{"formula": "cubic gallium aluminum phosphide Ga₃AlP₄", "sg": "#215", "case": "interstitial argon atom, an ordered alloy", "xc": "HSE06", "distance from the Ar atom to its nearest neighbour, Ga (charge +2) [Å]": 2.50, "distance from the Ar atom to its nearest neighbour, Al (charge 0) [Å]": 2.45}